Compound; Space group; System; Method; Remark; Result
AuSn2(001); #15; t_film = 8.6 Å; HSE06; -; near-Fermi-level density of states (DOS, window half-width ≈ 0.2 eV) 0.452 states/eV per atom
Pd5Ni(110); #123; t_film = 5.8 Å; HISS; -; "near-Fermi-level density of states (DOS, window half-width ≈ 0.2 eV) 0.243 states/eV per atom; near-EF spin polarization -26.36 %; largest on-site spin moment 1.593 μB"
BaMgGa3; -; (100) film, approximately 14 Å thick, with Sn on the outermost Ga sites; HISS; -; near-Fermi-level density of states (DOS, window half-width ≈ 0.2 eV) 0.281 states/eV per atom
CoNi2Se4; C2/m; (010) surface, 5.4 Å film; PBEsol; -; near-Fermi-level density of states (DOS, window half-width ≈ 0.2 eV) 0.417 states/eV per atom
Ti4MoIr3; I4/mmm; (100) surface, 4.4 Å film; LDA; -; near-Fermi-level density of states (DOS, window half-width ≈ 0.2 eV) 0.697 states/eV per atom
Ag2Sn(100); #139; t_film = 7.3 Å; r2SCAN+SOC; -; near-Fermi-level density of states (DOS, window half-width ≈ 0.2 eV) 0.386 states/eV per atom
Hf4GeSi; I422; (100) surface, 6.5 Å film; v2-sregTM; -; near-Fermi-level density of states (DOS, window half-width ≈ 0.2 eV) 0.806 states/eV per atom
AuAsTe(001); #12; t_film = 13.1 Å; r2SCAN+D3(BJ); -; near-Fermi-level density of states (DOS, window half-width ≈ 0.2 eV) 0.134 states/eV per atom
HfTi2Al4; I4/mmm; (101) surface, 4.1 Å film; HSE06; -; near-Fermi-level density of states (DOS, window half-width ≈ 0.2 eV) 0.917 states/eV per atom
Pd2Ag5(001); #15; t_film = 11.0 Å; PBEsol; doubtful; near-Fermi-level density of states (DOS, window half-width ≈ 0.2 eV) 0.319 states/eV per atom
CaAg2ZnF8(010); #12; t_film = 10.3 Å; PBEsol; -; near-Fermi-level density of states (DOS, window half-width ≈ 0.2 eV) 0.503 states/eV per atom
La2Rh2Pd; #127; -; rev-vdW-DF2; -; near-Fermi-level density of states (DOS, window half-width ≈ 0.2 eV) 0.473 states/eV per atom
TlNi3O6; #12; -; r2SCAN; -; "near-Fermi-level density of states (DOS, window half-width ≈ 0.2 eV) 0.742 states/eV per atom; G_VRH 29.98 GPa; Young's modulus (Voigt–Reuss–Hill average) 78.59 GPa; νH 0.311; aggregate compressional wave velocity VP 4.282 km/s; transverse sound velocity vt of the polycrystalline aggregate 2.244 km/s"
Y5TeSe5; C2/m; (100) surface, 12.2 Å film; LDA; -; near-Fermi-level density of states (DOS, window half-width ≈ 0.2 eV) 0.552 states/eV per atom
ScIrO4(010); #14; t_film = 7.6 Å; r2SCAN+rVV10; -; near-Fermi-level density of states (DOS, window half-width ≈ 0.2 eV) 0.453 states/eV per atom
NpAs2(100); #129; t_film = 3.9 Å; HSE06; -; "near-Fermi-level density of states (DOS, window half-width ≈ 0.2 eV) 0.332 states/eV per atom; near-EF spin polarization -28.54 %; largest on-site spin moment 3.337 μB"
Mg2LaPd2; #139; -; HSE06; -; near-Fermi-level density of states (DOS, window half-width ≈ 0.2 eV) 0.394 states/eV per atom
YNi4Ga2Al(11-20); #166; t_film = 10.0 Å; HISS; -; near-Fermi-level density of states (DOS, window half-width ≈ 0.2 eV) 0.378 states/eV per atom
CaYPt2(110); #225; t_film = 9.7 Å; PBEsol; doubtful; near-Fermi-level density of states (DOS, window half-width ≈ 0.2 eV) 0.444 states/eV per atom
Zr6FeCo5(010); #65; t_film = 6.7 Å; r2SCAN; -; "near-Fermi-level density of states (DOS, window half-width ≈ 0.2 eV) 0.763 states/eV per atom; near-EF spin polarization -25.39 %; largest on-site spin moment 1.681 μB"
LaPdGa2Si; #44; -; optB88-vdW; -; near-Fermi-level density of states (DOS, window half-width ≈ 0.2 eV) 0.253 states/eV per atom
Rh2Sn; Pnma; (110) surface, 5.0 Å film; HSE12; -; near-Fermi-level density of states (DOS, window half-width ≈ 0.2 eV) 0.588 states/eV per atom
MgSnP; -; (100) film, thickness: approx. 9 Å, indexing: ordered cell; LDA; doubtful; near-Fermi-level density of states (DOS, window half-width ≈ 0.2 eV) 0.302 states/eV per atom
Sc5Co4Cu(101); #123; t_film = 12.0 Å; HSE06; -; near-Fermi-level density of states (DOS, window half-width ≈ 0.2 eV) 0.311 states/eV per atom
FeCo5(110); #123; t_film = 3.5 Å; PBEsol+SOC; -; "near-Fermi-level density of states (DOS, window half-width ≈ 0.2 eV) 1.305 states/eV per atom; largest on-site spin moment 2.851 μB; maximum on-site orbital magnetic moment (absolute value) 0.096 μB"
MnPSe4; #12; sheet, 2 ML; r2SCAN+rVV10; -; "near-Fermi-level density of states (DOS, window half-width ≈ 0.2 eV) 0.280 states/eV per atom; near-EF spin polarization -5.47 %; largest on-site spin moment 3.102 μB"
SrCa4Mg; P4/mmm; -; HSE06; -; near-Fermi-level density of states (DOS, window half-width ≈ 0.2 eV) 0.855 states/eV per atom
NbV2C(010); #63; t_film = 4.4 Å; PBEsol; -; near-Fermi-level density of states (DOS, window half-width ≈ 0.2 eV) 1.316 states/eV per atom
RuRh3(111); #221; t_film = 8.7 Å; r2SCAN+SOC; doubtful; near-Fermi-level density of states (DOS, window half-width ≈ 0.2 eV) 1.326 states/eV per atom
BaRhCu2(11-20); #160; t_film = 4.3 Å; LDA; -; near-Fermi-level density of states (DOS, window half-width ≈ 0.2 eV) 0.589 states/eV per atom
Sc2ZnGa(110); #225; t_film = 9.3 Å; N12; -; near-Fermi-level density of states (DOS, window half-width ≈ 0.2 eV) 0.942 states/eV per atom
WMo2Ge6; #71; -; r2SCAN; -; near-Fermi-level density of states (DOS, window half-width ≈ 0.2 eV) 0.174 states/eV per atom